Calculated properties

## Ni(iPr-dad) adsorbed on Ni/Si-terminated NiSi(010) (axes b < a < c), iPr-dad: 1,4-diisopropyl-1,4-diazabutadiene
rev-vdW-DF2 results
remark: the surface itself rearranges
shortest bond from adsorbate Ni to surface Si: 2.25 Å
shortest bond from adsorbate Ni to surface Ni: 2.45 Å
shortest bond from adsorbate N to surface Si: 1.76 Å
longest C-C bond length within the adsorbate: 1.53 Å
Ni-N bond length within the adsorbate: 2.09 Å
longest C-N bond length within the adsorbate: 1.52 Å